Task: estimate the HISS result for S on O's site next to a vacancy of O in monoclinic HfO2 in P21/c (on the O site with 3 Hf neighbours at a mean 2.08 Å and the O site with 3 Hf neighbours at a mean 2.08 Å, net spin 1 μB at charge +3 and 0 μB at charge +2, in a metastable form at charge +2) (remark: it has rearranged away from the named sites; one charge is never the lowest (negative U); the host also self-traps holes; such barriers missed their lab check, and real ones can be far lower).
Answer: Eb,p (classical, CC diagram, q = +2 before capture) 0.06 eV and Marcus barrier for hole capture in charge state +2 0.02 eV

Task: estimate the HSE06 on r2SCAN geometries result for an O atom (bonded to 1 In and 2 Ga; 2.65 Å from the defect) at interstitial H (charge -1; as a hydroxyl; nearest metals Ga at 2.3 Å, Ga at 2.6 Å, In at 2.6 Å, In at 2.9 Å and Ga at 3.1 Å) in amorphous In-Ga-O with In:Ga = 1:1 (remark: such values missed their lab check; a learned potential made the glass; metals trap two of the electrons, and in HSE06 such forms are almost never as stable as charge +1; includes a lasting rearrangement of the glass).
Answer: NQCC C_Q for ¹⁷O 5.20 MHz

Task: estimate the r2SCAN result for Cl on O's site next to a vacancy of O in monoclinic ZrO2 in P21/c (charge +1, on the O site with 3 Zr at 2.05 to 2.16 Å).
Answer: Bader effective charge of an individual O atom at a distance of 3.0 Å from the defect center -1.30 e, Bader effective charge of an individual O atom at a distance of 3.2 Å from the defect center -1.29 e, Bader effective charge of an individual O atom at a distance of 3.3 Å from the defect center -1.38 e, Bader effective charge of an individual O atom at a distance of 3.6 Å from the defect center -1.31 e, Bader effective charge of an individual O atom at a distance of 3.7 Å from the defect center -1.31 e and Bader effective charge of an individual Zr atom at a distance of 3.7 Å from the defect center 2.25 e

Task: estimate the HSE06 on r2SCAN geometries result for AlP (F-43m) at a substitutional S doping level of 3.8×10²⁰ cm⁻³ (P-site dopant fraction x = 1.56%) (periodic dopants in charge state q = 0, undoped lattice parameters from r2SCAN, w/o SOC) (remark: not checked against measurements).
Answer: electron Fermi energy (EF − Ec) from the unperturbed host band structure at the same carrier concentration 0.241 eV and D(EF) for rigid bands of the pure host at matched electron density 2.6e+21 per eV per cm³

Task: estimate the r2SCAN molecular dynamics result for the recoil ejection of MoN from the surface of initially bare Mo(110), then modified (added N: 7.2 per nm²) (kick along the outward normal to the group MoN as a whole with ligands that it shared with its neighbours, which has 10 Mo-Mo, 1 Mo-N and 2 N-Mo bonds to the surface and whose Mo lies 1.01 Å below the highest atom, 0.84 nm² cell at 0 K, one trajectory after a recoil of 16.71 eV, the departing fragment being the kicked atoms with any ligands that hung on them, less any that have broken away).
Answer: greatest force pulling the departing fragment back 5.97 eV/Å and rise of the departing fragment at the peak restoring force 0.69 Å

Q: What does optB88-vdW//rev-vdW-DF2 give for the reaction Hf(CH3)2(Cp)* → Hf(CH3)(Cp)* + CH3* on Hf/N-terminated HfN(100) (remark: the same calculation in rev-vdW-DF2 missed its lab check; the saddle has no imaginary mode on a rigid slab)?
A: The activation energy from the adsorbed reactant is 0.66 eV.

Q: What does PBEsol give for non-crystalline Co65Ti35 (quenched melt, initial moments set parallel) (remark: a learned potential made the glass)?
A: The average absolute atomic magnetic moment is 0.30 μ_B and the maximum on-site moment magnitude is 1.36 μ_B.

Task: estimate the rev-vdW-DF2 result for a PtS2-supported PtSSe layer (Se-Pt-S bottom to top) under the AbC AbC → AbC BcA sliding transition (site letters run upward, cations lowercase and anions uppercase, layers constrained to equal in-plane lattice constants) (remark: not checked against measurements; sensitive to the choice of valence shells).
Answer: binding energy between the layers in AbC AbC stacking 21.46 meV/Å², sliding barrier relative to AbC AbC stacking 41.15 meV per unit cell, sliding barrier per area out of AbC AbC stacking 3.697 meV/Å², interlayer sliding barrier out of the AbC BcA stacking 10.10 meV per unit cell and ideal interlayer shear strength for sliding from AbC AbC stacking 889 MPa

Task: estimate the RPBE//rev-vdW-DF2 result for an adlayer of CN on Al-terminated D023-ZrAl3(110) (1.47 nm² cell) (remark: not checked against measurements; the surface itself rearranges; at best metastable in rev-vdW-DF2; lies above a mixture of thinner and denser layers in rev-vdW-DF2).
Answer: average formation energy per adsorbate at a coverage of 5.4 nm⁻², relative to gas-phase CH4, NH3 and H2 2.74 eV

Q: What does HSE06 give for a Si vacancy with added 3 H near the interface of amorphous SiO2 on amorphous InGaZnO4 (1.8 Å into the amorphous SiO2 from interface 1) (remark: one site in one model)?
A: The net spin moment, q = +1 is 0.00 μ_B.

Task: estimate the HSE06 result for Cr on Ti's site in tetragonal SrTiO3 in I4/mcm (charge +1, spin 1/2, about C1 symmetry) (remark: some of the distortion may be the host's own).
Answer: total net spin on chromium atoms 1.05 electrons, total net spin on oxygen atoms -0.06 electrons, total net spin on strontium atoms 0.00 electrons and total net spin on titanium atoms 0.01 electrons

Q: What does rev-vdW-DF2 give for the band of the Si-N stretch of NH2 bonded to Hf and Si (one mode per cell) at the reacting site after the step N-Hf(NH2)(NMe2)2* + NH3 → N-Hf(NH2)2(NMe2)* + HNMe2 (earlier: Hf(NMe2)4 binds at N-H and loses NMe2 as HNMe2, then NH3 replaces the grafted group's NMe2 with NH2, releasing HNMe2) on β-Si3N4(0001) covered with NH2 (6.0 nm⁻²) and NH (6.0 nm⁻²) (cell covering 1.5 square nanometres) (remark: the product may have lower forms)?
A: The mean bond length ⟨r⟩ of the stretching bonds is 1.770 Å.

Q: What does HSE06 give for Ag on Zr's site in Pb2ZrTiO6 in R3m?
A: The minimum Ag–O interatomic distance in charge state -3 is 2.12 Å and the magnitude of the Ag displacement from its lattice site for defect charge -3 is 0.52 Å.

Q: What does HSE06 (relaxed in HSE06) + transition-state theory with r2SCAN prefactors give for an O vacancy in amorphous InGaZnO4 (cooled at 270 K/ps) (168-atom sample no. 8) (remark: a learned potential made the glass; not checked against measurements; corrected for the glass's own relaxation)?
A: The lg(D / cm² s⁻¹) at 100 °C for q = +2 is -17.0, the lg(D / cm² s⁻¹) at 200 °C for q = +2 is -13.8, the lg(D / cm² s⁻¹) at 300 °C for q = +2 is -11.8 and the lg(D / cm² s⁻¹) at 400 °C for q = +2 is -10.4.

Q: What does r2SCAN+rVV10 give for wurtzite GaN with Ca on 8.33% of the cation sites and Ti on 8.33% of the cation sites ((0001) film at 0% biaxial strain, one quasi-random Ga40Ca4Ti4N48 cell, single domain)?
A: The clamped-ion contribution to the piezoelectric constant e33 is -0.88 C/m2, the internal-strain contribution to the piezoelectric constant e33 is 2.03 C/m2 and the clamped-ion component C33 of the elastic tensor is 408 GPa.

Q: What does HSE06 on r2SCAN+rVV10 geometries give for the polar Pca2₁ phase of Hf0.5Zr0.5O2 with 3.12 cat.% Sr and compensating vacancies on 1.56% of O sites (in-plane lattice fixed to the polar phase's (001) plane at +2% biaxial strain, most stable orientation of this phase, one Zr16Hf15SrO63 special quasirandom structure) (remark: not checked against measurements)?
A: The computed VBM–CBM gap (counting any defect levels) is 5.18 eV.